compound & system & functional & remark & core-level Zn 2p3/2 binding energy (from the vacuum level of the adsorbate-free surface, calibrated to one measured line) [eV] \\
\hline
clean surface of InGaZnO$_4$ in the amorphous phase & surface Zn atom (bonded to 3 O; 1.4 Å below the adsorbate-free surface's top heavy atom) beside reacted H2O (split into OH (on Ga and In) and H (on O)), surface concentration Γ = 0.86 nm⁻² & r²SCAN ΔSCF on r²SCAN+rVV10 geometries & its lab check passed, but had no case like this; one small patch, and a learned potential made the glass; its calibration, in a metal, may not carry over; other products may be lower & 1028.20 \\